Computed values

inverse Heusler CoMn2Si (F-43m, No. 216) was studied in LAK, where its electronic density of states near the Fermi level (within about 0.4 eV) equals 0.717 states/eV per atom and its maximum local spin moment equals 3.358 Bohr magnetons.